Calculated properties

SrSn5Te6 in C2/m, (010) surface, 20.2 Å film by HSE06 (remark: doubtful: it includes the strain energy of another functional's geometry) => surface energy 0.30 J m⁻²
(11-20)-oriented AuAg4In surface in No. 156, 5.9 Å thick by r²SCAN => surface energy 0.79 J m⁻²
(100)-oriented NaHgPS4 surface in No. 82, 12.7 Å thick by LDA (remark: doubtful: it includes the strain energy of another functional's geometry) => surface energy 0.15 J m⁻²
(11-20)-oriented ordered CdS0.5Se0.5 surface in No. 156, 8.4 Å thick by GGA-PBEsol => surface energy 0.33 J m⁻²
(110)-oriented ZrTiNbN3 surface in No. 107, 6.6 Å thick by r²SCAN => surface energy 1.44 J m⁻²
(100)-oriented CaAu2GaGe surface in No. 129, 8.6 Å thick by WC (remark: doubtful: it includes the strain energy of another functional's geometry) => surface energy 0.97 J m⁻²
(010)-oriented Ca2ScBiO6 surface in No. 14, 11.5 Å thick by SevenNet-l3i5+D3(BJ) (machine-learned potential) => surface energy 1.43 J m⁻²
(110)-oriented ScHfRuCo surface in No. 216, 6.7 Å thick by HISS+SOC (remark: doubtful: it includes the strain energy of another functional's geometry) => surface energy 2.52 J m⁻²
(100)-oriented CaPdAgSi2 surface in No. 119, 6.3 Å thick by r²SCAN => surface energy 1.19 J m⁻²
(110)-oriented Rb2AcOsO6 surface in No. 225, 9.2 Å thick by HSE06 (remark: doubtful: it includes the strain energy of another functional's geometry) => surface energy 0.65 J m⁻²
Zr2PdSi2 in Immm, (100) surface, 7.6 Å film by SG4 (remark: doubtful: it includes the strain energy of another functional's geometry) => surface energy 2.41 J m⁻²
(010)-oriented Ni2GaP surface in No. 14, 8.4 Å thick by r2SCAN+rVV10 => surface energy 1.67 J m⁻²
(11-20)-oriented Zr2Ti2CN3 surface in No. 160, 6.3 Å thick by r²SCAN (remark: doubtful: it includes the strain energy of another functional's geometry) => surface energy 2.95 J m⁻²
(100)-oriented ordered Hg0.5Zn0.5Se surface in No. 33, 14.3 Å thick by BLYP+D3 (remark: doubtful: it includes the strain energy of another functional's geometry) => surface energy 0.50 J m⁻²
chalcopyrite GaAlAs2 in I-42d, (110) surface, 10.0 Å film by r²SCAN => surface energy 0.80 J m⁻²
(100)-oriented MnPt2Cu6 surface in No. 12, 15.8 Å thick by r²SCAN (remark: not the ground state) => surface energy 1.86 J m⁻²